Simulation summary

1. (2×2)-O_hcp/Ru(0001) at θ_O = 0.25, C atom (bonded to 3 H and C; one of 2 alike) of intact adsorbed iPrOH, coverage 0.99 per nm²: PBEsol ΔSCF on r2SCAN+rVV10 geometries (remark: the hole is probably overscreened in this small cell) binding energy Eb of the carbon 1s level with respect to the Fermi energy after calibration to one experimental line 285.06 eV
2. CH₃-terminated amorphous SiO₂ (4.1 Si-CH₃ nm⁻²), surface C atom (bonded to 3 H, and to O of the adsorbate; 0.1 Å below the adsorbate-free surface's top heavy atom) beside reacted H2O2 (split into OH (on Si) and CH4O (with CH3 from the slab, with no bond to the surface)), coverage 0.69 per nm²: PBEsol ΔSCF on r2SCAN+rVV10 geometries (remark: its lab check passed, but had no case like this; one small patch, and a learned potential made the glass; other products may be lower) C 1s core-level binding energy (CLBE, from the surface's pre-adsorption vacuum level, aligned to one measured peak) 291.43 eV
3. a-HfO₂ (6.7 OH/nm²), C atom (bonded to H, N and 2 C; one of 2 alike) of intact adsorbed SiH3(NiPr2), coverage 0.84 per nm²: PBEsol ΔSCF on r2SCAN+rVV10 geometries (remark: its lab check passed, but had no case like this; one small patch, and a learned potential made the glass) C 1s core-level binding energy (CLBE, from the surface's pre-adsorption vacuum level, aligned to one measured peak) 290.53 eV
4. bare Rh(111) surface, C atom (in C2H6N; bonded to 3 H and N; one of 2 alike) of reacted Ta(NMe2)5 (split into C8H24N4Ta (on Rh) and C2H6N (on Rh)), coverage 1.01 per nm²: PBEsol ΔSCF on r2SCAN+rVV10 geometries (remark: its lab check passed, but had no case like this; other products may be lower) binding energy Eb of the carbon 1s level with respect to the Fermi energy after calibration to one experimental line 285.16 eV
5. bare W(110), C atom (in C5O5W; bonded to O and W, and to 3 W of the surface; one of 2 alike) of the adsorbed product of the step W(CO)6 → W(CO)5* + CO*, coverage 0.88 per nm²: RPBE ΔSCF on r2SCAN+rVV10 geometries (remark: its lab check passed, but had no case like this; the product may have lower forms) binding energy Eb of the carbon 1s level with respect to the Fermi energy after calibration to one experimental line 284.39 eV
6. bare, unpassivated NiSi(010) (space group No. 62, Pnma setting, b shortest), C atom (in CH3Cl2Si; bonded to 3 H and Si) of reacted SiMeCl3 (split into CH3Cl2Si (on Ni and Si) and Cl (on Si)), coverage 0.89 per nm²: r2SCAN ΔSCF on r2SCAN+rVV10 geometries (remark: its lab check passed, but had no case like this; the thin slab distorts; the surface is metastable, as it has a lower form; other products may be lower) binding energy Eb of the carbon 1s level with respect to the Fermi energy after calibration to one experimental line 284.30 eV
7. bare Ir(111) surface, C atom (bonded to O and 2 C, and to Ir of the surface; C-O 1.40 Å, C-C 1.44 to 1.52 Å, C-surface Ir 2.12 Å) of intact adsorbed hexafluoroacetylacetone (enol), coverage 0.98 per nm²: RPBE ΔSCF on r2SCAN+rVV10 geometries (remark: its lab check passed, but had no case like this) binding energy Eb of the carbon 1s level with respect to the Fermi energy after calibration to one experimental line 285.98 eV
8. pristine (001) facet of C54-type TiSi₂, C atom (bonded to 3 H and C) of intact adsorbed acetic acid, coverage 0.64 per nm²: r2SCAN ΔSCF on r2SCAN+rVV10 geometries (remark: its lab check passed, but had no case like this; the thin slab distorts; the surface is metastable, as it has a lower form) binding energy Eb of the carbon 1s level with respect to the Fermi energy after calibration to one experimental line 285.53 eV
9. bare RuAl(110), C atom (bonded to 2 H, C and Ga, and to Ru of the surface) of intact adsorbed GaEt3, coverage 1.00 per nm²: RPBE ΔSCF on r2SCAN+rVV10 geometries (remark: its lab check passed, but had no case like this; partly dissociated, with a bond stretched by over 18%; at best metastable, as a reacted form is lower) binding energy Eb of the carbon 1s level with respect to the Fermi energy after calibration to one experimental line 283.61 eV
10. bare, unpassivated amorphous InGaZnO₄, C atom (bonded to F and 2 C, and to Zn of the surface) of intact adsorbed hexafluorobutadiene, coverage 0.86 per nm²: HSE06 ΔSCF on r2SCAN+rVV10 geometries (remark: its lab check passed, but had no case like this; one small patch, and a learned potential made the glass; a bond of the surface opens) C 1s core-level binding energy (CLBE, from the surface's pre-adsorption vacuum level, aligned to one measured peak) 292.23 eV
11. clean (0001) face of Al₂O₃ in the alpha phase, C atom (in C9H24HfN3; bonded to 3 H and C; 2.9 Å above the adsorbate-free surface's top heavy atom) of the adsorbed product of the step Hf(NEtMe)4 → Hf(NEtMe)3* + NEtMe*, coverage 0.73 per nm²: r2SCAN ΔSCF on r2SCAN+rVV10 geometries (remark: its lab check passed, but had no case like this; the product may have lower forms) C 1s core-level binding energy (CLBE, from the surface's pre-adsorption vacuum level, aligned to one measured peak) 288.94 eV
12. F-terminated Si(100)-(2×1) (one F per dimer atom), C atom (in C2H6In; bonded to 3 H and In; one of 2 alike) of reacted InMe3 (split into C2H6FIn (with F from the slab, with no bond to the surface) and CH3 (on Si)), coverage 0.85 per nm²: HSE06 ΔSCF on r2SCAN+rVV10 geometries (remark: its lab check passed, but had no case like this; other products may be lower) C 1s core-level binding energy (CLBE, from the surface's pre-adsorption vacuum level, aligned to one measured peak) 289.84 eV